r2SCAN ΔSCF on r2SCAN+rVV10 geometries predicts that a surface Al atom (bonded to 4 O, and to O of the adsorbate; 1.6 Å below the adsorbate-free surface's top heavy atom) beside intact adsorbed MeOH on α-Al2O3 with a hydroxylated (0001) facet carrying terminal OH at 5.1 nm⁻² and bridged OH at 5.1 nm⁻² (coverage 0.73 per nm²) (remark: a bond of the surface opens) has an Al 2p3/2 binding energy shift relative to the substrate peak of 0.72 eV, an initial-state contribution to the substrate-referenced aluminum 2p3/2 binding-energy shift of 0.35 eV and a final-state contribution to the Al 2p3/2 core-level shift relative to the substrate peak of 0.37 eV.